Computed values

a free-standing (001) film of 6 cation layers cut from polar orthorhombic (Pca21) Hf0.5Zr0.5O2, polar axis c, Hf and Zr in alternate planes, with 2 H2O taken up on each face and 1 × (H⁺ taken off on the positive face and H⁺ added on the negative face) per 26 Å² cell by r2SCAN+rVV10 (remark: not checked against measurements) -> surface energy γ (mean of both faces, relative to the crystal and free H2O at 0 K) -0.19 J/m^2, excess energy over the bulk monoclinic (P21/c) polymorph and free H2O molecules at 0 K -13.6 meV per cation, energy of the parent bulk crystal relative to the bulk monoclinic (P21/c) phase 39.3 meV per cation
free-standing ZrO2 slab (parent phase: polar orthorhombic Pca21, orientation: (111), cation layers: 2), P along c, 1 F⁻ adsorbed on the P+ surface and 1 F substituting for O on the P− surface per 46 Å² by PBEsol on r2SCAN+rVV10 geometries (remark: not checked against measurements) -> surface energy γ (mean of both faces, relative to the crystal and free HF and H2O at 0 K) 0.75 J/m^2, energy with respect to the bulk monoclinic (P21/c) phase and isolated HF and H2O molecules at 0 K 584.6 meV per cation, energy of the parent bulk crystal relative to the bulk monoclinic (P21/c) phase 52.3 meV per cation, reaction energy ΔE_r of the bare film with HF, releasing H2O, per pair of charges placed on the faces (negative if exothermic) -2.428 eV, vacuum level offset ΔE_vac (positive polar face minus negative polar face) 0.52 eV
free-standing (110) slab of monoclinic (P21/c) HfO2 with 8 cation layers, H2O coverage of 3 per 38 Å² on each side by r2SCAN on r2SCAN+rVV10 geometries (remark: the same calculation in r2SCAN+rVV10 missed its lab check) -> surface energy γ (mean of both faces, relative to the crystal and free H2O at 0 K) -0.33 J/m^2, ΔE_ads per H2O vs. the bare slab (exothermic if negative) -1.566 eV
Al3V (space group I4/mmm), (211) facet, outer planes as cut: V/Al/Al/Al at depths of 0.0/0.4/0.8/1.2 Å, axes: 3.8 × 3.8 × 8.3 Å by rev-vdW-DF2 (remark: not checked against measurements) -> surface energy γ (at mid-range chemical potentials) 2.43 J/m^2, surface energy γ (Al-poor limit) 2.31 J/m^2, surface energy γ (Al-rich limit) 2.54 J/m^2
freestanding anatase (I41/amd) TiO2 (110) slab with 10 cation layers, clean surface by HSE06 on r2SCAN+rVV10 geometries (remark: not checked against measurements) -> surface energy γ (mean of both faces) 1.22 J/m^2, vacuum-level difference ΔE_vac between the two sides (absolute value) 0.00 eV
free-standing α-Ga2O3(11-20) thin film (corundum, R-3c, 4 cation layers), 5.0 x 5.0 x 13.4 Å reference cell for hkl, uncovered surfaces by one-shot HSE06 on r2SCAN+rVV10 orbitals and geometries (remark: not checked against measurements; it may have no barrier to the lower form; only metastable) -> surface energy γ (mean of both faces) 1.47 J/m^2, energy relative to the bulk β (C2/m) phase 516.3 meV per cation
Si2W (space group I4/mmm), (001) facet, outer planes as cut: Si/W/Si/Si at depths of 0.0/1.3/2.6/3.9 Å, axes: 3.2 × 3.2 × 7.9 Å by optB88-vdW//rev-vdW-DF2 (remark: not checked against measurements) -> surface energy γ 2.44 J/m^2